compound; space group; method; remark; net moment [μB/atom]
MgPtAl; P6_3/mmc; DFT-r2SCAN; -; 0.00
Hg2ZnO3; P21/c; r2SCAN+rVV10; -; 0.00
GeNbO4; I4_1md; DFT-r2SCAN; -; 0.00
Ca2RuO5; P21/c; DFT-r2SCAN; -; 0.00
Co5Ni4C; Immm; DFT-r2SCAN; -; 1.07
Ni2PdSnO5; P1; r2SCAN+U+rVV10; -; 0.09
Mo3B4O15; Pm; DFT-r2SCAN; -; 0.00
In2Ge; P3m1; DFT-r2SCAN; -; 0.00
ZrTa2Ge3; Pnma; DFT-r2SCAN; -; 0.00
GeSiS; P-1; r2SCAN+rVV10; -; 0.00
MnInSi; P21; DFT-r2SCAN; the magnetic order is undecided; 0.69
Li2Ba2O3; I4/mmm; DFT-r2SCAN; -; 0.00
RhAs4; I222; r2SCAN+rVV10; -; 0.00
PdSi6; P3m1; DFT-r2SCAN; -; 0.00
Ga2MoO6; P2/c; DFT-r2SCAN; -; 0.00
Mo3BN5; P1; DFT-r2SCAN; -; 0.00
SrLaIn4; P-6m2; DFT-r2SCAN; -; 0.00
Sr3As4O12Br2; P-3; r2SCAN+rVV10; -; 0.00
Os2SnB; Pmmn; DFT-r2SCAN; -; 0.00
Nb2MoTe4; I4/mmm; r2SCAN+rVV10; -; 0.00
In2SiS5; Cmc21; r2SCAN+rVV10; -; 0.00
lead dibromide (PbBr2); Fm-3m; DFT-r2SCAN; -; 0.00
AlNbIrTe5; C2/m; r2SCAN+rVV10; -; 0.00
YMnAlSi2; P-3m1; DFT-r2SCAN; -; 0.00
Ni2Au; P4/nmm; DFT-r2SCAN; the magnetic order is undecided; 0.00
SrMgIn2O5; Pnma; DFT-r2SCAN; -; 0.00
Mn2Te2Se; C2/c; r2SCAN+rVV10; -; 0.00
MoNSeO7; P21; r2SCAN+rVV10; -; 0.00
Fe9O14; P21/c; r2SCAN+U; -; 0.00
Ag4WO5; P4212; DFT-HSE06; -; 0.00
YFeCo3Ni; P-6m2; DFT-r2SCAN; -; 1.28
Sr2MoOS3; P1; DFT-r2SCAN; -; 0.00